Q: What does hybrid DFT (HSE06) give for Ni on Ga's site in YGaS3 [Ama2]?
A: The transition level ε(+1/0) measured from the VBM is 0.00 eV, the transition level ε(+1/0) measured down from the CBM is 2.84 eV, the transition level ε(0/-1) measured from the VBM is 0.72 eV, the transition level ε(0/-1) measured down from the CBM is 2.12 eV, the transition level ε(-1/-2) measured from the VBM is 2.76 eV and the transition level ε(-1/-2) measured down from the CBM is 0.09 eV.

Q: What does r2SCAN with HSE06 band edges give for N on Al's site in GaAl3N4 [P-43m]?
A: The transition level ε(-1/-2) measured from the VBM is 4.23 eV and the transition level ε(-1/-2) measured down from the CBM is 0.40 eV.

Q: What does DFT (r2SCAN) give for a vacancy of Ge next to interstitial F in diamond-cubic Ge [Fd-3m]?
A: The transition level ε(+1/0) measured from the VBM is -0.09 eV, the transition level ε(0/-1) measured from the VBM is 0.17 eV, the transition level ε(-1/-2) measured from the VBM is 0.36 eV and the transition level ε(-2/-3) measured from the VBM is 0.59 eV.

Q: What does hybrid DFT (HSE06) give for a Ca self-interstitial in dolomite CaMg(CO3)2 (remark: further charges may be stable)?
A: The transition level ε(+2/+1) measured from the VBM is 4.17 eV, the transition level ε(+2/+1) measured down from the CBM is 3.04 eV, the transition level ε(+1/0) measured from the VBM is 4.79 eV and the transition level ε(+1/0) measured down from the CBM is 2.42 eV.

Q: What does hybrid DFT (HSE06) give for a Ti-on-Hf substitution paired with an Al-on-Si substitution in hafnon (HfSiO4)?
A: The transition level ε(+2/+1) measured from the VBM is 0.10 eV, the transition level ε(+2/+1) measured down from the CBM is 7.14 eV, the transition level ε(+1/0) measured from the VBM is 0.30 eV, the transition level ε(+1/0) measured down from the CBM is 6.94 eV, the transition level ε(0/-1) measured from the VBM is 0.70 eV and the transition level ε(0/-1) measured down from the CBM is 6.54 eV.

Task: estimate the hybrid DFT (HSE06) result for a P-on-N substitution in triclinic C15H15NSe2 [P-1].
Answer: transition level ε(0/-1) measured from the VBM 3.75 eV and transition level ε(0/-1) measured down from the CBM 0.05 eV

Q: What does r2SCAN+rVV10 with HSE06 band edges give for a S self-interstitial in alpha-NaFeO2-type KBiS2 (remark: further charges may be stable)?
A: The transition level ε(+4/+3) measured from the VBM is 0.23 eV, the transition level ε(+4/+3) measured down from the CBM is 1.90 eV, the transition level ε(+3/+2) measured from the VBM is 0.30 eV, the transition level ε(+3/+2) measured down from the CBM is 1.84 eV, the transition level ε(+2/0) measured from the VBM is 0.77 eV and the transition level ε(+2/0) measured down from the CBM is 1.37 eV.

Q: What does DFT (r2SCAN) give for Al on La's site next to Zr on La's site in hexagonal La2O3 [P-3m1] (remark: the host may rearrange around Al_La–Zr_La(+2))?
A: The transition level ε(+2/+1) measured from the VBM is -0.16 eV.

Q: What does PBE0 give for a N-on-O substitution paired with a Mg-on-Zn substitution in monoclinic InGaZnO4 [P2/m] (an ordered alloy) (remark: Mg_Zn–N_O(+4) has rearranged away from the named sites; Mg_Zn–N_O(+4) may not be converged)?
A: The transition level ε(+4/0) measured from the VBM is 1.30 eV.

Task: estimate the hybrid DFT (HSE06) result for Li in an interstitial position in NiAs-type BaO [P63/mmc].
Answer: transition level ε(+1/0) measured from the VBM 3.79 eV and transition level ε(+1/0) measured down from the CBM 0.02 eV

Q: What does r2SCAN with HSE06 band edges give for Cl on O's site in pyrite-type SnO2 [Pa-3]?
A: The transition level ε(+1/0) measured from the VBM is 2.56 eV and the transition level ε(+1/0) measured down from the CBM is 0.01 eV.
As measured, SnO2 (rutile, P42/mnm) has a defect level below the conduction band of 0.12 eV (for Cl, donor).

Task: estimate the DD-RSH-CAM result for N vacancy in MgGa2SiN4 [I-42m].
Answer: transition level ε(+3/+2) measured from the VBM 1.13 eV, transition level ε(+3/+2) measured down from the CBM 3.70 eV, transition level ε(+2/+1) measured from the VBM 1.27 eV, transition level ε(+2/+1) measured down from the CBM 3.56 eV, transition level ε(+1/0) measured from the VBM 3.90 eV and transition level ε(+1/0) measured down from the CBM 0.92 eV

Task: estimate the DD-RSH-CAM result for a Cl-on-O substitution in triclinic KNa2P3O9 [P-1] (site 2i at 0.39 0.11 0.23).
Answer: transition level ε(+1/-1) measured from the VBM 6.78 eV and transition level ε(+1/-1) measured down from the CBM 3.59 eV

Q: What does DD-RSH-CAM give for a Hf self-interstitial in cubic Ca6HfO8 [Fm-3m] (remark: further charges may be stable)?
A: The transition level ε(0/-1) measured from the VBM is 7.32 eV, the transition level ε(0/-1) measured down from the CBM is 0.45 eV, the transition level ε(-1/-3) measured from the VBM is 7.60 eV and the transition level ε(-1/-3) measured down from the CBM is 0.17 eV.

Q: What does hybrid DFT (HSE06) give for a La-on-Hg substitution in monoclinic Ag2HgSnTe2S2 [C2]?
A: The transition level ε(+1/0) measured from the VBM is 0.65 eV and the transition level ε(+1/0) measured down from the CBM is 0.00 eV.

Task: estimate the hybrid DFT (HSE06) result for an O self-interstitial in orthorhombic ordered Sr0.5Ca0.5CO3 [Pmc21] (remark: further charges may be stable).
Answer: transition level ε(+1/0) measured from the VBM 0.51 eV, transition level ε(+1/0) measured down from the CBM 6.27 eV, transition level ε(0/-2) measured from the VBM 2.68 eV and transition level ε(0/-2) measured down from the CBM 4.10 eV

Task: estimate the DD-RSH-CAM result for a Li-on-Mg substitution in monoclinic Ba2MgSi2O7 (remark: further charges may be stable).
Answer: transition level ε(0/-1) measured from the VBM 2.61 eV and transition level ε(0/-1) measured down from the CBM 5.85 eV

Task: estimate the DD-RSH-CAM result for a B antisite on the Al site in rhombohedral Ba3Al(BO3)3 [R-3].
Answer: transition level ε(-3/-4) measured from the VBM 8.02 eV and transition level ε(-3/-4) measured down from the CBM 0.25 eV

Q: What does r2SCAN with HSE06 band edges give for a Li-on-Zn substitution in tetragonal ordered Mg0.25Hg0.25Zn0.5S [I-42m]?
A: The transition level ε(+1/0) measured from the VBM is 0.25 eV, the transition level ε(+1/0) measured down from the CBM is 2.43 eV, the transition level ε(0/-1) measured from the VBM is 0.33 eV and the transition level ε(0/-1) measured down from the CBM is 2.35 eV.

Task: estimate the hybrid DFT (HSE06) result for Te on I's site in PbIBr [Pnma] (remark: further charges may be stable).
Answer: transition level ε(+3/+1) measured from the VBM 1.08 eV, transition level ε(+3/+1) measured down from the CBM 2.18 eV, transition level ε(+1/-1) measured from the VBM 1.13 eV and transition level ε(+1/-1) measured down from the CBM 2.12 eV

Task: estimate the r2SCAN with HSE06 band edges result for a missing Rh atom in cubic HgRh2Se4 [Fd-3m].
Answer: transition level ε(+1/-1) measured from the VBM 0.28 eV, transition level ε(+1/-1) measured down from the CBM 0.67 eV, transition level ε(-1/-2) measured from the VBM 0.78 eV, transition level ε(-1/-2) measured down from the CBM 0.17 eV, transition level ε(-2/-3) measured from the VBM 0.91 eV and transition level ε(-2/-3) measured down from the CBM 0.04 eV

Q: What does r2SCAN+rVV10 with HSE06 band edges give for H in an interstitial position in rhombohedral KNdS2 [R-3m] (remark: 4f levels left out)?
A: The transition level ε(+1/-1) measured from the VBM is 2.04 eV and the transition level ε(+1/-1) measured down from the CBM is 1.08 eV.

Q: What does hybrid DFT (HSE06) give for a missing W atom in hexagonal Sn5W8O22 [P63/m] (site 12i at 0.06 0.22 0.56) (remark: further charges may be stable)?
A: The transition level ε(+4/+2) measured from the VBM is 0.33 eV, the transition level ε(+4/+2) measured down from the CBM is 2.03 eV, the transition level ε(+2/0) measured from the VBM is 0.72 eV, the transition level ε(+2/0) measured down from the CBM is 1.63 eV, the transition level ε(0/-1) measured from the VBM is 1.18 eV and the transition level ε(0/-1) measured down from the CBM is 1.17 eV.

Q: What does DD-RSH-CAM give for S vacancy in pyrite-type RuS2 [Pa-3]?
A: The transition level ε(+2/+1) measured from the VBM is 0.41 eV, the transition level ε(+2/+1) measured down from the CBM is 1.23 eV, the transition level ε(+1/0) measured from the VBM is 0.62 eV and the transition level ε(+1/0) measured down from the CBM is 1.03 eV.

Task: estimate the r2SCAN with HSE06 band edges result for a Mg-on-Dy substitution in double perovskite Ba2DySbO6 (remark: 4f levels left out).
Answer: transition level ε(0/-1) measured from the VBM 0.84 eV and transition level ε(0/-1) measured down from the CBM 4.79 eV

Task: estimate the r2SCAN with HSE06 band edges result for a Eu-on-Ca substitution in rhombohedral CaAl2O(BO3)2 [R-3c].
Answer: transition level ε(+1/0) measured from the VBM 2.81 eV and transition level ε(+1/0) measured down from the CBM 3.78 eV

Task: estimate the r2SCAN with HSE06 band edges result for a Mg-on-La substitution in hexagonal La3CuGeS7 [P63] (remark: further charges may be stable).
Answer: transition level ε(0/-1) measured from the VBM 0.63 eV and transition level ε(0/-1) measured down from the CBM 2.08 eV

Q: What does hybrid DFT (HSE06) give for a La-on-Ba substitution in triclinic BaY2Si2O7F2 [P-1]?
A: The transition level ε(+1/0) measured from the VBM is 5.65 eV, the transition level ε(+1/0) measured down from the CBM is 1.28 eV, the transition level ε(0/-1) measured from the VBM is 6.11 eV, the transition level ε(0/-1) measured down from the CBM is 0.82 eV, the transition level ε(-1/-2) measured from the VBM is 6.41 eV and the transition level ε(-1/-2) measured down from the CBM is 0.52 eV.

Q: What does r2SCAN with HSE06 band edges give for a Sb-on-Ge substitution in triclinic Na4GeO4 [P-1]?
A: The transition level ε(+1/0) measured from the VBM is 3.18 eV, the transition level ε(+1/0) measured down from the CBM is 1.48 eV, the transition level ε(0/-1) measured from the VBM is 3.40 eV and the transition level ε(0/-1) measured down from the CBM is 1.26 eV.

Task: estimate the r2SCAN with HSE06 band edges result for a missing O atom in cubic SrY2O4 [Fd-3m] (remark: further charges may be stable).
Answer: transition level ε(+2/+1) measured from the VBM 2.55 eV, transition level ε(+2/+1) measured down from the CBM 2.73 eV, transition level ε(+1/0) measured from the VBM 3.98 eV and transition level ε(+1/0) measured down from the CBM 1.29 eV

Task: estimate the r2SCAN with HSE06 band edges result for a missing Ta atom in Aurivillius-phase CaBi2Ta2O9 [Cmc21].
Answer: transition level ε(0/-1) measured from the VBM 1.32 eV, transition level ε(0/-1) measured down from the CBM 2.93 eV, transition level ε(-1/-2) measured from the VBM 1.61 eV and transition level ε(-1/-2) measured down from the CBM 2.64 eV

Q: What does hybrid DFT (HSE06) give for a missing Se atom in rhombohedral ordered CdSe0.25S0.75 [R3m] (remark: further charges may be stable)?
A: The transition level ε(+2/0) measured from the VBM is 0.91 eV and the transition level ε(+2/0) measured down from the CBM is 0.80 eV.